DFT results

* wolframite indium tantalate: r²SCAN+rVV10 calculated bandgap energy 4.29 eV
* hexagonal dysprosium hydroxide: DFT (r2SCAN) (remark: 4f levels left out) calculated bandgap energy 4.34 eV